Simulation summary

In2GaAlP3As (space group Cm), on the lattice of In2GaAlP3Sb; r²SCAN; lowest ω_opt(Γ) (< 0 if imaginary) 71.80 cm⁻¹
trigonal gold tin arsenide AuSnAs (space group P3m1); PET-OMAD-S (machine-learned potential); lowest ω_opt(Γ) (< 0 if imaginary) 95.07 cm⁻¹
tetragonal yttrium lutetium vanadium selenide YLuV2Se8 (space group I-4), +0.75% (001) biaxial strain; r²SCAN; lowest ω_opt(Γ) (< 0 if imaginary) 48.17 cm⁻¹
orthorhombic SiGe (space group Fmmm), under an applied pressure of 1 GPa; DFT-LDA; lowest ω_opt(Γ) (< 0 if imaginary) 99.64 cm⁻¹
BaCuAgSnGe (space group C2), on the lattice of BaAuAgSnGe; PET-OMAD-S (machine-learned potential); lowest ω_opt(Γ) (< 0 if imaginary) 15.89 cm⁻¹
rhombohedral chromium fluoride CrF6 (space group R-3), under an applied pressure of 4 GPa; r2SCAN+rVV10; lowest ω_opt(Γ) (< 0 if imaginary) 143.9 cm⁻¹
Ti2AuB2 (space group Cmmm); GGA-PBEsol; lowest ω_opt(Γ) (< 0 if imaginary) 129.3 cm⁻¹
monoclinic CaTlSbI4Br2 (space group C2); PET-MAD-S 1.6 (machine-learned potential); lowest ω_opt(Γ) (< 0 if imaginary) 19.39 cm⁻¹
tetragonal Mn2NiAl3 intermetallic (space group P4/mmm); GGA-PBEsol; lowest ω_opt(Γ) (< 0 if imaginary) 147.3 cm⁻¹
FeNi3Al4 (space group P4/mmm); SevenNet-0 (machine-learned potential); lowest ω_opt(Γ) (< 0 if imaginary) 91.75 cm⁻¹
trigonal gallium aluminum phosphide Ga5Al3P8 (space group P3m1); GGA-PBEsol; lowest ω_opt(Γ) (< 0 if imaginary) 37.88 cm⁻¹; average high-frequency dielectric constant 9.656; lattice thermal conductivity at room temperature, averaged over x, y and z 47.86 W/mK; κ_L perpendicular to c at room temperature 55.60 W/mK; lattice thermal conductivity parallel to c (300 K) 32.38 W/mK; average lattice thermal conductivity of the isotopically pure crystal at room temperature 49.48 W/mK
CuAu-ordered CuAlSe2, uniaxially strained by -0.8% along [110]; HSE06+D3; lowest ω_opt(Γ) (< 0 if imaginary) 64.11 cm⁻¹
cubic BaSrAgBi intermetallic (space group F-43m); GGA-PBEsol; lowest ω_opt(Γ) (< 0 if imaginary) 52.61 cm⁻¹
trigonal tin mercury sulfide SnHgS2 (space group P3m1); MACE-MPA-0 (machine-learned potential) (remark: doubtful: it relaxed to a cell whose proportions differ from the given one's by over 8%); lowest ω_opt(Γ) (< 0 if imaginary) 12.17 cm⁻¹
tetragonal Cd2SnGeN4 (space group I-4), lattice fixed to that of Zn2SnGeN4; HSE; lowest ω_opt(Γ) (< 0 if imaginary) 94.80 cm⁻¹
Co3InN (space group Pm-3m); r²SCAN; lowest ω_opt(Γ) (< 0 if imaginary) 165.2 cm⁻¹
tetragonal HfTi2Ag3 intermetallic (space group P4/mmm), lattice fixed to that of HfTi2Zn3; GGA-PBEsol; lowest ω_opt(Γ) (< 0 if imaginary) 89.41 cm⁻¹
orthorhombic PH2F3 (space group Cmcm); optPBE-vdW; lowest ω_opt(Γ) (< 0 if imaginary) -37.36 cm⁻¹
monoclinic Sc3Se2O2 (space group C2/m); GGA-PBEsol; lowest ω_opt(Γ) (< 0 if imaginary) 92.09 cm⁻¹
1:2 ordered perovskite Ba3CaTa2O9; r²SCAN; lowest ω_opt(Γ) (< 0 if imaginary) 70.87 cm⁻¹; average high-frequency dielectric constant 4.209; n_avg (long-wavelength limit, mean over directions) 2.052; birefringence (n_e − n_o) -0.032
tetragonal MoPt4 intermetallic (space group I4/m), -1% (001) biaxial strain; r²SCAN; lowest ω_opt(Γ) (< 0 if imaginary) 116.7 cm⁻¹
tetragonal calcium silver copper silicide CaAgCuSi2 (space group I-4m2), under an applied pressure of 6 GPa; HISS; lowest ω_opt(Γ) (< 0 if imaginary) 123.2 cm⁻¹
orthorhombic hafnium germanide HfGe (space group Cmcm); MACE-MPA-0 (machine-learned potential); lowest ω_opt(Γ) (< 0 if imaginary) 72.80 cm⁻¹
KInW2O8 (space group P-3m1); GGA-PBEsol; lowest ω_opt(Γ) (< 0 if imaginary) 42.08 cm⁻¹; average high-frequency dielectric constant 2.962; n_avg (long-wavelength limit, mean over directions) 1.721; birefringence (n_e − n_o) -0.044
Cu2GaAlS4 (space group I-42m); r²SCAN; lowest ω_opt(Γ) (< 0 if imaginary) 91.79 cm⁻¹; lattice thermal conductivity at room temperature, averaged over x, y and z 9.022 W/mK; average lattice thermal conductivity of the isotopically pure crystal at room temperature 9.091 W/mK
stannite-type Ag2ZnSnS4, +0.5% (110) biaxial strain; HSE; lowest ω_opt(Γ) (< 0 if imaginary) 49.63 cm⁻¹
Al3AsSb2 (space group P3m1); r²SCAN; lowest ω_opt(Γ) (< 0 if imaginary) 50.62 cm⁻¹; lattice thermal conductivity at room temperature, averaged over x, y and z 38.97 W/mK; lattice thermal conductivity parallel to c (300 K) 34.41 W/mK; average lattice thermal conductivity of the isotopically pure crystal at room temperature 39.98 W/mK
cubic Nb3Rh intermetallic (space group Pm-3n), uniaxially strained by -0.5% along [110]; r²SCAN; lowest ω_opt(Γ) (< 0 if imaginary) 109.4 cm⁻¹
monoclinic Li2CdGeSe2Te2 (space group C2); r²SCAN; lowest ω_opt(Γ) (< 0 if imaginary) 48.68 cm⁻¹; average high-frequency dielectric constant 6.518; n_avg (long-wavelength limit, mean over directions) 2.553
monoclinic Cs3Bi3Te2SSe3 (space group Cm); HISS; lowest ω_opt(Γ) (< 0 if imaginary) 21.74 cm⁻¹
Cu2ZnSiS4 (space group Pmn21), +1.5% biaxial strain in the (001) plane; GGA-PBEsol; lowest ω_opt(Γ) (< 0 if imaginary) 63.25 cm⁻¹
hexagonal cesium rubidium yttrium selenide CsRbY2Se4 (space group P-6m2); r²SCAN; lowest ω_opt(Γ) (< 0 if imaginary) 36.26 cm⁻¹; lattice thermal conductivity at room temperature, averaged over x, y and z 2.651 W/mK; κ_L perpendicular to c at room temperature 3.337 W/mK; lattice thermal conductivity parallel to c (300 K) 1.279 W/mK; average lattice thermal conductivity of the isotopically pure crystal at room temperature 2.676 W/mK